Computed values

Crystal & Space group & Functional & Remark & Energy relative to the I-42d structure [meV/atom] \\
\hline
CuAu-type CuInSe$_{2}$ & - & LDA & doubtful: it includes the strain energy of another functional's geometry & 3.78 \\
GeS$_{2}$ & Pa$\bar{3}$ & optB88-vdW & doubtful: it includes the strain energy of another functional's geometry & 345.2 \\